crystal & symmetry & system & functional & remark & result & lab value \\
\hline
Pnma Sb2S3(100) on Ia-3 La2O3(110) & - & - & r²SCAN+rVV10 with HSE06 band edges & - & VBO (Sb2S3 − La2O3) 1.04 eV; CBO (Sb2S3 − La2O3) -2.08 eV & - \\
orthorhombic Ag3PS4(010) deposited on tetragonal RbN3(100) & - & - & r²SCAN+rVV10 & - & work of separation 0.39 J/m^2; shortest nearest-neighbor distance across the interface 2.44 Å; interface dipole barrier 1.36 eV & - \\
tetragonal MgSiAs2(001) on top of chalcopyrite MgGeAs2(001), coincidence cell 2 & - & - & r²SCAN+rVV10 with dielectric-dependent hybrid r²SCAN band edges & not checked against measurements & VBO (MgSiAs2 − MgGeAs2) -0.22 eV; CBO (MgSiAs2 − MgGeAs2) 0.07 eV & - \\
P63/mmc Tl(0001) on P63/mmc Pt2Si3(0001) & - & - & r²SCAN+rVV10 & - & shortest nearest-neighbor distance across the interface 2.79 Å; work function difference (Tl minus Pt2Si3) -0.70 eV & - \\
ZnO/Mg0.0625Cd0.25Zn0.6875O on ZnO(0001) & - & - & HSE06 with spin–orbit coupling & - & CBO (Mg0.0625Cd0.25Zn0.6875O − ZnO) -0.462 eV; calculated bandgap of ZnO 2.472 eV; calculated bandgap of Mg0.0625Cd0.25Zn0.6875O 1.968 eV & - \\
NiSi contact on O-terminated diamond(110) & - & - & r²SCAN with HSE06 band edges & this method failed its lab check & n-SBH 4.12 eV; p-SBH 1.17 eV & - \\
W in place of Ti at the interface of C54-TiSi2(311) on Si(111) & - & 1.3×10¹⁴ per cm² & r2SCAN meta-GGA & a nearly equal site gives another shift; an idealized interface; this method failed its lab check & Φ_Bn 0.27 eV; Schottky barrier height to p-type material, φ_Bp 0.51 eV & - \\
Re(0001)/Sr-ended orthorhombic perovskite-type SrHfO3(010) interface & - & - & r²SCAN+rVV10 & this method failed a lab check: a work of adhesion's change between two substrates & work of separation 0.99 J/m^2; work of adhesion (limited to the metal's work of cohesion) 0.99 J/m^2; angle of contact 134 deg & - \\
β-Al0.25Ga1.75O3/β-Ga2O3 on β-Ga2O3(001) & - & - & a dielectric-dependent hybrid with spin–orbit coupling & this method failed a lab check: barrier for holes & VBO (β-Al0.25Ga1.75O3 − β-Ga2O3) -0.014 eV & - \\
trigonal CaMg2As2(0001) deposited on cubic Rb2PbCl6(111) & - & - & r²SCAN+rVV10 & - & work of separation 1.30 J/m^2; shortest nearest-neighbor distance across the interface 2.28 Å; interface dipole barrier -3.05 eV & - \\
crystalline Zr3ScN4/a-Al2O3 gate stack, with 7 O/nm² at the interface & - & - & r2SCAN meta-GGA & a learned potential made the glass & vacuum work function of the separated metal slab 4.895 eV & - \\
substitutional As on Ge or Si sites at the Si0.75Ge0.25/Si(110) interface & - & 1.19×10¹⁴ cm⁻² & r2SCAN meta-GGA & the alloy is an ordered stand-in & E_seg (from bulk Si) -0.02 eV; impurity segregation energy (interface minus bulk Si0.75Ge0.25) 0.02 eV; partitioning energy (bulk Si0.75Ge0.25 minus bulk Si) -0.04 eV & - \\
SnO2 & P42/mnm & - & r2SCAN meta-GGA & a coarse k-mesh leaves it low & dielectric constant ε(∞) 4.1 & electronic permittivity 4.1 (approximate value) \\
PbI2 on SiH & - & - & r²SCAN+rVV10 & - & interface binding energy 6.61 meV/Å²; interlayer spacing 2.899 Å; interfacial dipole step ΔV -0.012 eV & - \\
cubic AlP(110) on top of orthorhombic LaScO3(100) & - & - & r²SCAN+rVV10 with HSE06 band edges & - & VBO (AlP − LaScO3) 2.36 eV; CBO (AlP − LaScO3) -1.22 eV & - \\
cubic SrSe(100) on top of tetragonal InGaAs2(100) [zincblende (110)] & - & - & r²SCAN+rVV10 with HSE06 band edges & - & VBO (SrSe − InGaAs2) -1.17 eV; CBO (SrSe − InGaAs2) 1.21 eV & - \\
Al0.9375Ga0.0625N/GaN grown on GaN(0001) & - & - & HSE06 with spin–orbit coupling & - & CBO (GaN − Al0.9375Ga0.0625N) -1.214 eV; calculated bandgap of Al0.9375Ga0.0625N 4.930 eV; calculated bandgap of GaN 3.223 eV & - \\
Ag(111) contact to monolayer α-In2Se3 (tetrahedral In down) & - & - & r²SCAN+rVV10 & - & unrelaxed work of separation W_sep 0.555 J/m^2; interfacial spacing 2.723 Å; contact work function 4.357 eV; sheet-induced vacuum level shift 1.156 eV & - \\
WGe2 contact on Si(100) & - & - & r²SCAN with HSE06 band edges & - & n-SBH 0.53 eV; p-SBH 0.59 eV & - \\
monoclinic CuAl(10-1) deposited on monoclinic HfSe3(001) & - & - & r²SCAN+rVV10 & this method failed a lab check: work of separation & work of separation 0.95 J/m^2 & - \\
P63mc BeO(10-10) on I41/amd Mo2N(100) & - & - & r²SCAN+rVV10 & an idealized interface; this method failed its lab check & relaxed-ion interfacial 1/C -1.6 m²/F; ΔEOT (relaxed ions) -0.5 Å & - \\
MoSc/a-ZrO2 gate stack & - & - & r2SCAN meta-GGA & a learned potential made the glass & vacuum work function of the separated metal slab 3.206 eV; unrelaxed work of separation 4.430 J/m^2 & - \\
tetragonal PbTiO3(100) deposited on cubic LaAlO3(110) & - & - & r²SCAN+rVV10 & - & work of separation 1.86 J/m^2; shortest nearest-neighbor distance across the interface 1.91 Å; interface dipole barrier -0.07 eV & - \\
monolayer HfSe2 on Cu3Au(111) & - & - & r²SCAN+rVV10 with HSE06 band edges & this method failed a lab check: a barrier's change between two contacts, against spectra & n-SBH 0.195 eV; p-SBH 0.941 eV & - \\